optB88-vdW//r2SCAN+rVV10 predicts that the reaction O-[C3H9Si]* + HfCl4 → O-HfCl3* + [C3H9Si]Cl at a full inhibitor layer of (dimethylamino)trimethylsilane (bound by SiMe3(NMe2) + H* → SiC3H9* + C2H7N; 2.8 per nm²) on amorphous SiO2 with 4.1×10¹⁴ OH/cm² (1.45 nm² cell) (remark: not checked against measurements; one patch of a glass that a learned potential made; the slab has a lower form) has an energy of the transition state with respect to the separated reactants of 0.80 eV, an activation energy E_a referenced to the adsorbed state of 1.46 eV, a reaction energy from the separated reactants to the adsorbed products of -0.92 eV and an overall energy change of reaction from isolated reactants to isolated products of 0.00 eV.

HSE06-D3(BJ)//r2SCAN+rVV10 gives the reaction [C2H3O2]* + HfCl4 → Cl* + [C2H3O2]HfCl3 at a full inhibitor layer of acetic acid (bound by AcOH + NH2* → C2H3O2* + NH3; 4.3 per nm²) on a-Si3N4 with 4.3 NH2/nm² and 4.3 NH/nm² (1.16 nm² cell) (remark: not checked against measurements; its edge-sharing tetrahedra may be unusually reactive; one patch of a glass that a learned potential made; the slab has a lower form) an energy of the transition state with respect to the separated reactants of 1.08 eV, an activation energy E_a referenced to the adsorbed state of 2.90 eV, a reaction energy from the separated reactants to the adsorbed products of -0.54 eV and an overall energy change of reaction from isolated reactants to isolated products of 0.19 eV.

rev-vdW-DF2//r2SCAN+rVV10 predicts that the reaction O-H* + HfCp(NMe2)3 → O-Hf(C5H5)(NMe2)2* + HNMe2 (HfCp(NMe2)3 = (cyclopentadienyl)tris(dimethylamido)hafnium) at a full inhibitor layer of 3-hexyne (bound by hexyne + H* → C6H11*; 2.5 per nm²), less one molecule per cell, on amorphous HfO2 with 6.7×10¹⁴ OH/cm² (1.19 nm² cell) (remark: not checked against measurements; one patch of a glass that a learned potential made) has an energy of the transition state with respect to the separated reactants of -0.16 eV, an activation energy E_a referenced to the adsorbed state of 0.82 eV and an increase in TS energy caused by the inhibitor, relative to the uninhibited surface, each at its best site of 1.24 eV.

rev-vdW-DF2//r2SCAN+rVV10 gives the reaction [S]* + Ru(EtCp)2 → EtCp* + [S]Ru(EtCp) (Ru(EtCp)2 = bis(ethylcyclopentadienyl)ruthenium) at a full inhibitor layer of benzenethiol (bound by PhSH → C6H5* + S* + ½ H2; 1.9 per nm²) on clean Ru(0001) surface (1.57 nm² cell) (remark: not checked against measurements; from a constrained structure, not a true saddle) an energy of the transition state with respect to the separated reactants of 1.99 eV and an activation energy E_a referenced to the adsorbed state of 2.76 eV.